Calculated properties

compound & space group & method & result \\
\hline
sulvanite Cu3VS4 & P-43m & r²SCAN & electron DOS mass m$_{de}$ 4.4 mₑ; conduction-band effective DOS at room temperature 2.3e+20 per cm³; energy separation to the next conduction band 0.08 eV; effective mass of holes 0.87 mₑ; hole density-of-states effective mass 2.2 mₑ; N$_{V}$ (300 K) 7.9e+19 per cm³ \\
cubic CuYbCs$_{2}$Cl$_{6}$ & Fm$\bar{3}$m & r2SCAN+rVV10 & formation energy from the elements -2.1 eV atom⁻¹ \\
RbAlAs2O7 & P-1 & r2SCAN shifted to the HSE06 gap & refractive index for 589 nm light polarised at an angle of 47° to the b-axis 1.68; principal refractive index at 589 nm (36° from a) 1.69; refractive index n for 589 nm light polarised at 49° to the c axis 1.71 \\
Ag2InAl & Pmm2 & r²SCAN & elastic shear modulus 27.3 GPa; modulus of elasticity 73.8 GPa; Poisson's ratio (μ) 0.35; crystallographic density D$_{x}$ 8.04 g/cm3; bulk modulus (K) 80.4 GPa; universal anisotropy factor A$_{U}$ 1.7 \\
monoclinic AlPoI & P2$_{1}$/c & r2SCAN+rVV10 & electric field gradient V$_{zz}$ at I 45.5 ×10²¹ V/m²; I-site field-gradient asymmetry parameter 0.07; magnitude of C$_{Q}$(I) 758 MHz; max. NQR freq. (I) 227 MHz \\
orthorhombic Sn$_{3}$Rh$_{7}$B$_{2}$ & Cmmm & r²SCAN & unscreened intraband plasma energy 2.16 eV; lowest bare plasma energy over all polarisations 1.48 eV; lowest-energy plasmon 15.17 eV; plasmonic quality factor −ε$_{1}$/ε$_{2}$ at 633 nm 0.12; absorptance averaged over the solar spectrum in the opaque limit 43 %; visible light transmittance of a 10 nm film 22 % \\
orthorhombic IrTiO$_{4}$ & Cmmm & r²SCAN & bulk modulus B$_{0}$ 264 GPa \\
Pr2O2IBr & P4mm & r2SCAN+rVV10 & formation energy from the elements -3.1 eV atom⁻¹ \\
cubic Mn$_{7}$O$_{12}$ & Im$\bar{3}$ & r2SCAN+U & lightness in the CIE L*a*b* color space 55; CIELAB a* 6; CIELAB yellow-blue coordinate b* -8; CIELAB chroma 10 \\
monoclinic NiMo & P2$_{1}$/m & r²SCAN & ε$_{2}$ at 3 eV excluding the intraband (Drude) term 28; ε$_{2}$ at 5 eV excluding the intraband (Drude) term 12 \\
Ac2Ni2Se & R-3m & r2SCAN+rVV10 & 400–700 nm absorption cross section per volume of a sphere in water in the small-particle limit 19 μm²/μm³; 700–1350 nm absorption cross section per volume of a sphere in water in the small-particle limit 7.3 μm²/μm³ \\
orthorhombic UMnSe$_{3}$ & Cmcm & r²SCAN & average electron effective mass 4.90 mₑ \\
cubic ZnRhMnCr & F$\bar{4}$3m & r²SCAN & 400–700 nm absorption cross section per volume of a sphere in water in the small-particle limit 15 μm²/μm³; 700–1350 nm absorption cross section per volume of a sphere in water in the small-particle limit 5.6 μm²/μm³ \\
tetragonal PdLa$_{5}$Se$_{8}$ & I$\bar{4}$ & r2SCAN+rVV10 shifted to the HSE06 gap & long-wavelength limit of the optical refractive index n$_{∞}$ 2.94; ε$_{inf}$ 8.64; refractive index at 589 nm 3.04; static electronic birefringence 0.213; Δn at 589 nm 0.143; absorption threshold for vertical transitions at α = 1 μm⁻¹ 1.68 eV \\
orthorhombic Ru$_{5}$CrHf$_{6}$ & Immm & r²SCAN & Fermi-level density of states 0.39 per eV per atom \\
rhombohedral Sn$_{3}$Sb$_{8}$ & R$\bar{3}$m & r2SCAN+rVV10 & ε$_{2}$ at 3 eV excluding the intraband (Drude) term 6.8; ε$_{2}$ at 5 eV excluding the intraband (Drude) term 3.5 \\